Calculated properties

ordered W₀.₅Mo₀.₅N (#58), (100) surface, 7.3 Å slab by PBE+rVV10L -> electronic DOS in a window of about ±0.2 eV centered on the Fermi energy 0.418 states/eV per atom
Mo (#229), (110) surface, 11.2 Å slab by r²SCAN -> electronic DOS in a window of about ±0.2 eV centered on the Fermi energy 0.736 states/eV per atom
HfVSe4 (P21/c), (001) surface, 8.9 Å film by r²SCAN -> electronic DOS in a window of about ±0.2 eV centered on the Fermi energy 0.378 states/eV per atom, DOS spin polarization near E_F 83.18 %, largest single-site spin moment (m_max) 1.662 Bohr magnetons
ordered Hf₀.₅Zr₀.₅Si, (100) slab, ~11 Å thick, indexed on the ordered crystal's axes, outermost Zr replaced by Nb by r²SCAN -> electronic DOS in a window of about ±0.2 eV centered on the Fermi energy 0.457 states/eV per atom
SrSnP, (100) slab, ca. 9 Å thick, in the ordered crystal's own setting by PBE+SOC -> electronic DOS in a window of about ±0.2 eV centered on the Fermi energy 0.325 states/eV per atom
Cu2Sb (P4/nmm), (001) surface, 18.4 Å film by DFT-LDA (remark: doubtful) -> electronic DOS in a window of about ±0.2 eV centered on the Fermi energy 0.382 states/eV per atom
1T-TiSe₂ by LDA (VWN) -> electronic DOS in a window of about ±0.2 eV centered on the Fermi energy 0.345 states/eV per atom, average band velocity magnitude at E_F 3.642 10⁵ m/s
AgAl (#166), (101̄1) surface, 7.7 Å slab by DFT-LDA (remark: doubtful) -> electronic DOS in a window of about ±0.2 eV centered on the Fermi energy 0.362 states/eV per atom
Ti2HfCN2 (Imm2), (010) surface, 4.3 Å film by GGA-PBEsol -> electronic DOS in a window of about ±0.2 eV centered on the Fermi energy 0.464 states/eV per atom
InAuCuSb (#156) by GGA-PBEsol -> electronic DOS in a window of about ±0.2 eV centered on the Fermi energy 0.330 states/eV per atom, average band velocity magnitude at E_F 9.700 10⁵ m/s
Zr₂BC (#166), (101̄0) surface, 3.9 Å slab by GGA-PBE -> electronic DOS in a window of about ±0.2 eV centered on the Fermi energy 0.365 states/eV per atom
Ga2TeSe (R-3m), (11-20) surface, 4.0 Å film by GGA-PBEsol (remark: doubtful) -> electronic DOS in a window of about ±0.2 eV centered on the Fermi energy 0.396 states/eV per atom
InBi, (100) slab, roughly 10 Å in thickness, outermost Bi sites occupied by P by RPBE (remark: doubtful) -> electronic DOS in a window of about ±0.2 eV centered on the Fermi energy 0.287 states/eV per atom
rock salt NbC (#225), (001) surface, 9.0 Å slab by GGA-PBE -> electronic DOS in a window of about ±0.2 eV centered on the Fermi energy 0.409 states/eV per atom
SrCo₂As₂ (#139) by RPBE -> electronic DOS in a window of about ±0.2 eV centered on the Fermi energy 0.654 states/eV per atom, DOS spin polarization near E_F 27.16 %, largest single-site spin moment (m_max) 0.517 Bohr magnetons
ordered NiGe₀.₅Si₀.₅ (#11), (010) surface, 6.7 Å slab by PW91 -> electronic DOS in a window of about ±0.2 eV centered on the Fermi energy 0.393 states/eV per atom
NbTiN₂ (#164), (101̄0) surface, 5.0 Å slab by GGA-PBEsol -> electronic DOS in a window of about ±0.2 eV centered on the Fermi energy 0.616 states/eV per atom
W₂Mo (#139), (001) surface, 9.5 Å slab by GGA-PBE -> electronic DOS in a window of about ±0.2 eV centered on the Fermi energy 1.010 states/eV per atom
TiMoSi2 (Pmn21), (100) surface, 5.9 Å film by GGA-PBEsol -> electronic DOS in a window of about ±0.2 eV centered on the Fermi energy 0.763 states/eV per atom
ZrNb₃C₄ (#166) by GGA-PBE -> electronic DOS in a window of about ±0.2 eV centered on the Fermi energy 0.332 states/eV per atom
orthorhombic PdSi, (010) surface, 3.5 Å slab by GGA-PBE (remark: doubtful) -> electronic DOS in a window of about ±0.2 eV centered on the Fermi energy 0.478 states/eV per atom
fluorite-type AuIn₂, (111) surface, 3.9 Å slab by DFT-LDA -> electronic DOS in a window of about ±0.2 eV centered on the Fermi energy 0.504 states/eV per atom
rock salt SiC, (001) surface, 4.1 Å slab by GGA-PBE -> electronic DOS in a window of about ±0.2 eV centered on the Fermi energy 0.526 states/eV per atom
Pt (#225) by GGA-PBEsol -> electronic DOS in a window of about ±0.2 eV centered on the Fermi energy 1.897 states/eV per atom, average band velocity magnitude at E_F 4.117 10⁵ m/s
VWSi₄ (#65), (010) surface, 15.6 Å slab by r²SCAN -> electronic DOS in a window of about ±0.2 eV centered on the Fermi energy 0.500 states/eV per atom
TaNbC, (112̄0) slab, film thickness ~9 Å by GGA-PBEsol -> electronic DOS in a window of about ±0.2 eV centered on the Fermi energy 0.589 states/eV per atom
Ta₃CN₂ (#44), (010) surface, 9.0 Å slab by r²SCAN -> electronic DOS in a window of about ±0.2 eV centered on the Fermi energy 0.464 states/eV per atom
Hf₂CN (#166) by GGA-PBE -> electronic DOS in a window of about ±0.2 eV centered on the Fermi energy 0.216 states/eV per atom, average band velocity magnitude at E_F 9.312 10⁵ m/s
Nb2WMo2 (R-3m), (0001) surface, 4.6 Å film by r²SCAN -> electronic DOS in a window of about ±0.2 eV centered on the Fermi energy 1.076 states/eV per atom
V₂WC₃ (#190), (101̄0) surface, 4.3 Å slab by r²SCAN -> electronic DOS in a window of about ±0.2 eV centered on the Fermi energy 0.950 states/eV per atom
PtPd₂ (#139) by WC -> electronic DOS in a window of about ±0.2 eV centered on the Fermi energy 2.110 states/eV per atom
MoP (P-6m2) by r2SCAN+SOC -> electronic DOS in a window of about ±0.2 eV centered on the Fermi energy 0.374 states/eV per atom, average band velocity magnitude at E_F 6.359 10⁵ m/s